r2SCAN+U+rVV10 gives chromium(II) bromide (C2/m, monoclinic) (at 300 K) a median MFP of heat-carrying phonons of 20 nm, a κ-weighted median phonon speed of 2.0 km s⁻¹ and a median lifetime of heat-carrying phonons of 9.0 ps.